Simulation summary

When cubic LuPd (100)/hexagonal CaTa₄O₁₁ (112̄2) is calculated with r2SCAN+rVV10 with HSE06 band edges (remark: this method failed a lab check: a barrier's change between two metals on one substrate), the E_c − E_F at the interface is 0.74 eV and the E_F − E_v at the interface is 4.22 eV.
When cubic Ag (100)/cubic BaO (100) is calculated with r2SCAN+rVV10 with HSE06 band edges (remark: this method failed a lab check: a barrier's change between two metals on one substrate), the E_c − E_F at the interface is 1.45 eV and the E_F − E_v at the interface is 1.77 eV.
When hexagonal Ti₂GaN (0001)/cubic SiGe (110) is calculated with r2SCAN+rVV10 with HSE06 band edges (remark: this method failed a lab check: a barrier's change between two metals on one substrate), the E_c − E_F at the interface is 0.64 eV and the E_F − E_v at the interface is 0.36 eV.
When hexagonal Ti₃Al (0001)/orthorhombic Ag₂SeO₄ (001) is calculated with r2SCAN+rVV10 with HSE06 band edges (remark: this method failed a lab check: a barrier's change between two metals on one substrate), the E_c − E_F at the interface is -0.01 eV and the E_F − E_v at the interface is 2.04 eV.
When Ti₃Pd₅/Ge (001) is calculated with r2SCAN with HSE06 band edges (remark: this method failed its lab check), the E_c − E_F at the interface is 0.58 eV and the E_F − E_v at the interface is 0.07 eV.
We ran HSE on Mo substituting for Ni at the type-B NiSi₂(111)/Si(111) interface (1.95×10¹⁴ cm⁻²) (remark: another sort of site lies lower; a nearly equal site gives another shift; a lone dopant may differ; an idealized interface; the same calculation in r2SCAN failed its lab check) and found that its Schottky barrier height for electrons is 0.28 eV and its p-type Schottky barrier height is 0.87 eV.
We ran r2SCAN with hybrid band edges on amorphous Al2Zr2O7 on 3C-SiC (remark: a learned potential made the glass; this method failed its lab check) and found that its CBM of the insulator relative to the semiconductor is 2.325 eV and its VBM of the semiconductor relative to the insulator is 1.788 eV.
We ran r2SCAN+rVV10 with HSE06 band edges on hexagonal ThIr₅ (0001)/rhombohedral ZnTiO₃ (0001) (remark: this method failed a lab check: a barrier's change between two metals on one substrate) and found that its E_c − E_F at the interface is 0.97 eV and its E_F − E_v at the interface is 3.80 eV.
When Ca/4H-SiC (0001) is calculated with r2SCAN with HSE06 band edges (remark: this method failed its lab check), the E_c − E_F at the interface is 1.00 eV and the E_F − E_v at the interface is 2.14 eV.
When cubic TbZn (100)/tetragonal SmSF (001) is calculated with r2SCAN+rVV10 with HSE06 band edges (remark: this method failed a lab check: a barrier's change between two metals on one substrate; 4f levels left out), the E_c − E_F at the interface is -0.32 eV and the E_F − E_v at the interface is 2.36 eV.
When Ir₂P/AlN (101̄0) is calculated with r2SCAN with HSE06 band edges (remark: this method failed its lab check), the E_c − E_F at the interface is 2.14 eV and the E_F − E_v at the interface is 3.46 eV.
We ran r2SCAN with hybrid band edges on amorphous Nb₀.₆Hf₀.₄O₁.₄N₀.₆ deposited on GaN (remark: a learned potential made the glass; this method failed a lab check: barrier for electrons) and found that its CBM of the insulator relative to the semiconductor is 0.327 eV.
We ran r2SCAN+rVV10 with HSE06 band edges on P42/mnm IrO2(110) on Fddd SrN6(011) (remark: this method failed a lab check: a barrier's change between two metals on one substrate) and found that its E_c − E_F at the interface is 3.30 eV and its E_F − E_v at the interface is 1.62 eV.
When PtSi on AlGaAs2(110) is calculated with r2SCAN with HSE06 band edges (remark: this method failed a lab check: a barrier's change between two contacts on one III–V crystal; this method failed a lab check: a barrier's change between two nitrides or other such compounds on Si or Ge), the E_c − E_F at the interface is 0.98 eV and the E_F − E_v at the interface is 0.76 eV.
When ScAl₃/InGaAs₂ (001) is calculated with r2SCAN with HSE06 band edges (remark: this method failed its lab check), the E_c − E_F at the interface is -0.17 eV and the E_F − E_v at the interface is 0.69 eV.
When Ag (100)/monolayer GaTe is calculated with r2SCAN+rVV10 with HSE06 band edges (remark: this method failed a lab check: a barrier's change between two contacts, against spectra), the E_c − E_F at the interface is 0.465 eV and the E_F − E_v at the interface is 1.658 eV.
When Si(001)/NiSi(010) heterointerface with In atoms occupying Si sites (1.69×10¹⁴ cm⁻²) is calculated with HSE (remark: an idealized interface; the same calculation in r2SCAN failed its lab check), the Schottky barrier height for electrons is 0.78 eV and the p-type Schottky barrier height is 0.37 eV.
When Pm-3m FeNi3(100) on P2/c InNbO4(010) is calculated with r2SCAN+rVV10 with HSE06 band edges (remark: this method failed a lab check: a barrier's change between two metals on one substrate), the E_c − E_F at the interface is 1.13 eV and the E_F − E_v at the interface is 3.74 eV.
We ran r2SCAN with HSE06 band edges on AuSb₂/AlN (0001) (remark: this method failed its lab check) and found that its E_c − E_F at the interface is 2.10 eV and its E_F − E_v at the interface is 3.51 eV.
We ran r2SCAN+rVV10 with HSE06 band edges on cubic TiN (100)/cubic CoCr₂O₄ (100) (remark: this method failed a lab check: a barrier's change between two metals on one substrate) and found that its E_c − E_F at the interface is 1.91 eV and its E_F − E_v at the interface is 1.94 eV.
When hexagonal MoP (101̄0)/hexagonal Mg₃BN₃ (101̄0) is calculated with r2SCAN+rVV10 with HSE06 band edges (remark: this method failed a lab check: a barrier's change between two metals on one substrate), the E_c − E_F at the interface is 1.63 eV and the E_F − E_v at the interface is 0.94 eV.
We ran r2SCAN with hybrid band edges on amorphous Ga₀.₉B₀.₁O₁.₅ deposited on 4H-SiC (remark: a learned potential made the glass; this method failed a lab check: barrier for electrons) and found that its CBM of the insulator relative to the semiconductor is -0.779 eV.
We ran r2SCAN with HSE06 band edges on La4Rh3 on Cd2SeTe(001) (remark: this method failed its lab check) and found that its E_c − E_F at the interface is -0.32 eV and its E_F − E_v at the interface is 1.42 eV.
When V2C on GaN(000-1) is calculated with r2SCAN with HSE06 band edges (remark: this method failed its lab check), the E_c − E_F at the interface is 0.67 eV and the E_F − E_v at the interface is 2.48 eV.
When Zr₂Ni/GaAs (001) is calculated with r2SCAN with HSE06 band edges (remark: this method failed its lab check), the E_c − E_F at the interface is 0.53 eV and the E_F − E_v at the interface is 0.70 eV.
Experiment gives Al on SiC (3C) a Schottky barrier for electrons of 0.16 eV (n-type, as-deposited contact). Experiment gives Al on SiC (6H) a Schottky barrier for holes of 1.71 eV (p-type, I-V). We ran r2SCAN with HSE06 band edges on Al/3C-SiC (110) (remark: this method failed its lab check) and found that its E_c − E_F at the interface is 0.81 eV and its E_F − E_v at the interface is 1.41 eV.
When Mo₂S₃/In₂AsP (001) is calculated with r2SCAN with HSE06 band edges (remark: this method failed its lab check), the E_c − E_F at the interface is 0.25 eV and the E_F − E_v at the interface is 0.50 eV.
When Ti₃Pd₅/Si (111) is calculated with r2SCAN with HSE06 band edges (remark: this method failed its lab check), the E_c − E_F at the interface is 0.53 eV and the E_F − E_v at the interface is 0.59 eV.
We ran r2SCAN with HSE06 band edges on TaPt2 on BeTe(001) (remark: this method failed its lab check) and found that its E_c − E_F at the interface is 2.09 eV and its E_F − E_v at the interface is 0.32 eV.
We ran r2SCAN with HSE06 band edges on Gd/InAlP₂ (110) (remark: this method failed a lab check: a barrier's change between two contacts on one III–V crystal; this method failed a lab check: a barrier's change between two nitrides or other such compounds on Si or Ge; 4f levels left out) and found that its E_c − E_F at the interface is 0.94 eV and its E_F − E_v at the interface is 1.29 eV.
When LaPd₃/O-terminated diamond (001) is calculated with r2SCAN with HSE06 band edges (remark: this method failed its lab check), the E_c − E_F at the interface is 4.32 eV and the E_F − E_v at the interface is 0.98 eV.
When monolayer ZrSe2 on Ta2Se is calculated with r2SCAN+rVV10 with HSE06 band edges (remark: this method failed a lab check: a barrier's change between two contacts, against spectra), the E_c − E_F at the interface is 0.205 eV and the E_F − E_v at the interface is 0.837 eV.